| crystal | space group | case | theory | density of states within about 0.4 eV of the Fermi level [states/eV per atom] |
|---|---|---|---|---|
| Au6Ag5Cu | #71 | Cu_Ag^0 defect (site 1 of 3), 36 atoms per supercell | r2SCAN | 0.263 |